Calculated properties

PBEsol on r2SCAN+rVV10 geometries run on slab model of the orthorhombic Pca21 Hf0.5Zr0.5O2 (100) surface (free-standing, 6 cation layers), spontaneous polarization along c, alternate-plane Hf/Zr ordering, 1×2 surface cell, unterminated, 1 Ba_Hf and 1 V_O in a 51 Å² cell, dopants in the central cation layers (remark: not checked against measurements) finished: solution energy per Ba, taking up rock-salt BaO and giving off monoclinic HfO2 = 1.287 eV per Ba